monoclinic Sc4PAsSb2 in P2/m, neutral point defect As(i), 32 atoms per supercell, pure elements as reference | r2SCAN meta-GGA | formation energy 2.4 eV
monoclinic HgZn5S3Se3 in Pm, neutral point defect V(Se) (site 2 of 3), 24 atoms per supercell, pure elements as reference | HSE06 hybrid DFT (remark: doubtful: it includes the strain energy of another functional's geometry) | formation energy 3.8 eV
HfTiNbSi6 in Cm, neutral Si vacancy (next to 4 Hf, 4 Si and 1 Ti), 36-atom cell, from the pure elements | DFT-LDA (remark: doubtful: it includes the strain energy of another functional's geometry) | formation energy 2.1 eV
PdAu2In in P4/mmm, neutral In vacancy, 32-atom cell, from the pure elements | DFT-LDA (remark: doubtful: it includes the strain energy of another functional's geometry) | formation energy 1.7 eV
monoclinic YHf5N6 in C2/m, neutral point defect V(Hf) (site 2 of 3), 36 atoms per supercell, pure elements as reference | HSE06 hybrid DFT (remark: doubtful: it includes the strain energy of another functional's geometry) | formation energy 1.6 eV
tetragonal Pt2CuAl in P4/mmm, neutral point defect Al(Pt), 32 atoms per supercell, pure elements as reference | MACE-MPA-0 (machine-learned potential) | formation energy 0.5 eV
monoclinic La2ScPdO6 in C2/m, neutral point defect H(i), 30 atoms per supercell, pure elements as reference | vdW-DF2 (remark: doubtful: it includes the strain energy of another functional's geometry) | formation energy 0.4 eV
tetragonal SrMg2PtGe in I4mm, neutral point defect Pt(i), 25 atoms per supercell, pure elements as reference | DFT (PBEsol) | formation energy 0.1 eV